DFT results

crystal; space group; case; method; remark; result
Rb2KYF6; P21/c; neutral Y vacancy, 40-atom cell, from the pure elements; PET-OMat-S (machine-learned potential); -; defect formation energy 17.95 eV
ThRh2B2C; I4/mmm; (100) surface, 3.8 Å film; PBEsol; doubtful; D(E) averaged from about 0.2 eV below to about 0.2 eV above EF 0.414 states/eV per atom
Co2Ni2GeSi3; Pm, No. 6; Si_Ge^×, 32-atom supercell, referenced to the pure elements; r2SCAN; -; defect formation energy -0.58 eV
Mg5Pd6Sn; P2/m; Li substituting for Pd (next to 7 Mg, 6 Pd and 1 Sn), 1 in 12; PBEsol; -; D(E) averaged from about 0.4 eV below to about 0.4 eV above EF 0.368 states/eV per atom
HfTiIr4Ga2 intermetallic; Cmmm, No. 65; -; PBEsol; -; atomic volume 14.8 A^3/atom
Cd2ZnS3 (cadmium zinc sulfide); Cm, No. 8; As_S (site 5 of 6), 1 out of 18; r2SCAN+D3(BJ); -; "total spin moment ms of the cell 1 Bohr magnetons; max. atomic spin moment ms 0.319 Bohr magnetons"
LiCd2GaSe2S2; Fmm2, No. 42; -; MACE-MPA-0 (machine-learned potential); -; atomic volume 25.2 A^3/atom
SrCa2Mg9 intermetallic; R-3m, No. 166; Sr_Mg^× (site 2 of 3), supercell of 48 atoms; HSE06; -; D(E) averaged from about 0.4 eV below to about 0.4 eV above EF 0.513 states/eV per atom